| Crystal | Space group | System | Functional | Remark | E$_{f}$ [eV] |
|---|---|---|---|---|---|
| Cs2PtH4 | P42/mnm | neutral Pt interstitial, 28-atom cell, from the pure elements | r²SCAN | - | 1.36 |
| CsRbCdHgSb2 | P3m1 | neutral Rb vacancy, 24-atom cell, from the pure elements | HSE06 | doubtful: it includes the strain energy of another functional's geometry | 2.31 |
| 2H-SnS2 | P-3m1 | neutral Sn vacancy, 27-atom cell, Sn-rich | SCAN | doubtful: it includes the strain energy of another functional's geometry | 5.99 |
| Ba2Pt3Ga | Pmm2 | neutral Ba interstitial, 24-atom cell, from the pure elements | OFR2 | doubtful: it includes the strain energy of another functional's geometry | 1.36 |
| Ta$_{2}$Si | Pnma, #62 | neutral V$_{Ta}$ (9-fold site), supercell of 24 atoms, under silicon-rich conditions | HSE06 | doubtful: it includes the strain energy of another functional's geometry | 3.02 |
| Cu$_{2}$Sb$_{2}$Se$_{5}$ | - | neutral Se$_{Cu}$ in a sheet, pure-element reservoirs, 36-atom supercell | HSE06 | doubtful: it includes the strain energy of another functional's geometry | 0.38 |
| Sr$_{5}$IrSnN$_{2}$ | P4/mmm, #123 | neutral V$_{N}$, pure-element reservoirs, 36-atom supercell | PBEsol | not the ground state | 2.23 |
| BaIr$_{2}$Ga$_{9}$ | P6/mmm, #191 | neutral Ba$_{Ir}$, pure-element reservoirs, 24-atom supercell | LDA | doubtful: it includes the strain energy of another functional's geometry | 8.19 |
| Ag$_{2}$NiCr$_{2}$Se$_{6}$ | C2/m, #12 | neutral Ag$_{Cr}$, pure-element reservoirs, 33-atom supercell | PBEsol | - | 1.35 |
| ZrNiCuZn | F-43m, #216 | neutral V$_{Cu}$, pure-element reservoirs, 32-atom supercell | LDA | doubtful: it includes the strain energy of another functional's geometry | 0.58 |
| ordered SnSi$_{2.5}$Ge$_{1.5}$C$_{2}$ | P1, #1 | neutral V$_{Si}$ (site 2 of 5), pure-element reservoirs, 28-atom supercell | PET-OMat-S (machine-learned potential) | - | 0.13 |
| Zr3Mo3N4 | R32 | neutral H interstitial, 40-atom cell, from the pure elements | HSE06 | doubtful: it includes the strain energy of another functional's geometry | 0.08 |